{"formula": "LuAg2In", "sg": "Fm-3m", "xc": "r2SCAN-L", "ΔEf [eV/atom]": -0.29}
{"formula": "Cu3Zn2Sb", "sg": "P-3m1", "xc": "SevenNet-l3i5 (machine-learned potential)", "ΔEf [eV/atom]": 0.02}
{"formula": "WS", "sg": "P-6m2, No. 187", "xc": "r²SCAN", "ΔEf [eV/atom]": 0.17}
{"formula": "Ga5P2Sb3", "sg": "I-4m2", "xc": "optB86b-vdW", "remark": "doubtful: it includes the strain energy of another functional's geometry", "ΔEf [eV/atom]": -0.17}
{"formula": "ZrHf₂Te₃H₆", "sg": "Cm, No. 8", "xc": "r²SCAN", "ΔEf [eV/atom]": -0.62}
{"formula": "ordered TiGe₀.₅Si₀.₅", "sg": "Pmma, No. 51", "xc": "r2SCAN+rVV10", "ΔEf [eV/atom]": -0.46}
{"formula": "H₂InCl₅", "sg": "P1, No. 1", "xc": "rVV10", "ΔEf [eV/atom]": -0.86}
{"formula": "CdLiAs", "sg": "P6₃mc, No. 186", "xc": "PBEsol+D3(BJ)", "remark": "doubtful: it includes the strain energy of another functional's geometry", "ΔEf [eV/atom]": -0.38}
{"formula": "AuMgBa₂", "sg": "P4/mmm, No. 123", "xc": "r²SCAN", "ΔEf [eV/atom]": -0.39}
{"formula": "NbSi₂C₃", "sg": "I-4m2, No. 119", "xc": "PET-OMAD-S (machine-learned potential)", "ΔEf [eV/atom]": 0.04}
{"formula": "C40 TiSi₂", "sg": "P6₂22, No. 180", "xc": "GGA-PBEsol", "ΔEf [eV/atom]": -0.66, "measured": "TiSi2 (orthorhombic, Fddd): formation enthalpy = -42.9 kcal/mol"}
{"formula": "ordered InP₀.₂₅Sb₀.₇₅", "sg": "Amm2, No. 38", "xc": "r²SCAN", "ΔEf [eV/atom]": -0.24}
{"formula": "AlInBP₃", "sg": "Pmn2₁, No. 31", "xc": "GGA-PBEsol", "ΔEf [eV/atom]": -0.20}
{"formula": "NaRaSF", "sg": "P4/nmm, No. 129", "xc": "HSE", "ΔEf [eV/atom]": -2.43}
{"formula": "PbGe₂", "sg": "Imm2, No. 44", "xc": "GGA-PBEsol", "ΔEf [eV/atom]": 0.21}
{"formula": "Al₂GaIr", "sg": "Cmcm, No. 63", "xc": "r²SCAN", "ΔEf [eV/atom]": -0.55}
{"formula": "ordered MgSi₀.₅Ge₀.₅O₃", "sg": "C2/m, No. 12", "xc": "SCAN+rVV10", "ΔEf [eV/atom]": -2.64}
{"formula": "Al₂Ga₂BSb₅", "sg": "R3m, No. 160", "xc": "GGA-PBEsol", "ΔEf [eV/atom]": 0.09}
{"formula": "ScZn3GaSe6", "sg": "R3m", "xc": "r²SCAN", "ΔEf [eV/atom]": -1.01}
{"formula": "SrBaSbF", "sg": "P4/nmm, No. 129", "xc": "GGA-PBEsol", "ΔEf [eV/atom]": -1.99}
{"formula": "Sn₂VNb₃", "sg": "Amm2, No. 38", "xc": "optB86b-vdW", "remark": "doubtful: it includes the strain energy of another functional's geometry", "ΔEf [eV/atom]": -0.14}
{"formula": "AlRbO₂", "sg": "I-42d, No. 122", "xc": "LDA", "ΔEf [eV/atom]": -2.94}
{"formula": "CsScTe2", "sg": "R-3m", "xc": "GGA-PBEsol", "ΔEf [eV/atom]": -1.25}
{"formula": "RhPt2Sn", "sg": "P4/mmm", "xc": "RPA@PBEsol", "remark": "doubtful: it includes the strain energy of another functional's geometry", "ΔEf [eV/atom]": -0.44}